Simulation summary

[LDA] (11-20) rhombohedral ordered GaP0.5As0.5 surface in R3m, 9.7 Å thick: mean distance to the nearest neighbour = 2.351 Å, distance between the film's outermost nuclei = 8.422 Å, shortest distance between two atoms = 2.293 Å
[PBEsol] (111) Cu3Au-type Zn3Ti surface, 8.9 Å thick: mean distance to the nearest neighbour = 2.614 Å, distance between the film's outermost nuclei = 6.831 Å, shortest distance between two atoms = 2.597 Å